Calculated properties

* RhSn2 (space group I4/mcm), substitutional palladium impurity at the rhodium site (PdRh), 1 in 8: r²SCAN+SOC density of states within about 0.4 eV of the Fermi level 0.350 states/eV per atom
* BaAg3In4 (space group P4/mmm), substitutional rubidium impurity at the barium site (RbBa), 1 in 4: GGA-PBEsol density of states within about 0.4 eV of the Fermi level 0.420 states/eV per atom
* Mg4SeTe3(11-20) surface (space group R3m), 4.5 Å film: HSE computed smallest direct gap 3.797 eV
* Hf4TaSe10 (space group P-3m1), neutral Hf-on-Se antisite (site 3 of 5), 45-atom cell: HSE06+D3(BJ) density of states within about 0.4 eV of the Fermi level 0.329 states/eV per atom
* ZrTiO4, (110)-cut slab, about 7 Å thick ({100} on the underlying tetragonal axes), with Se for the outermost O: r²SCAN ionization potential 5.6 eV
* Hf6CN5(1 0 0) surface (space group C2/m), 6.8 Å film: GGA-PBEsol surface energy 1.6 J/m2
* Nb2WAlC2 (space group P6_3mc), substitutional tin impurity at the aluminum site (SnAl), 1 in 8: HSE density of states within about 0.4 eV of the Fermi level 0.346 states/eV per atom
* YTlSeTe(11-20) surface (space group P-6m2), 6.3 Å film: HSEsol electron affinity 2.8 eV